First-principles data

We ran DFT-HSE06 on PuSF [P4/nmm, no. 129] (remark: doubtful) and found that its theoretical E_g is 1.3 eV. When a (10-10)-oriented PdZrSi surface [P-62m, no. 189] (d_slab = 11.4 Å) is calculated with DFT-PBEsol, the vacuum work function is 3.3 eV.